Formula & System & Theory & Remark & lg(k$_f$/s⁻¹) at 200 °C, site-normalised, unit coverages & lg(k$_f$/s⁻¹) at 300 °C, site-normalised, unit coverages & lg(k$_f$/s⁻¹) at 400 °C, site-normalised, unit coverages \\
\hline
reaction Mo((CH3)3CN)2(N(CH3)2)2* + O* → Mo(CH3C(CH2)(CH3)N)((CH3)3CN)(N(CH3)2)2* + OH* on Mo(321) precovered with 7.8 O per nm² & 1.67 nm² cell & harmonic transition-state theory on r2SCAN+rVV10//rev-vdW-DF2 & the same calculation in rev-vdW-DF2 missed its lab check on clean surfaces' barriers; the layer rearranges into a higher form than its reference, and a lower one may exist; it may split as it lands; may be too fast, as any rise to the separated fragments isn't counted & -1.5 & 0.9 & 2.6 \\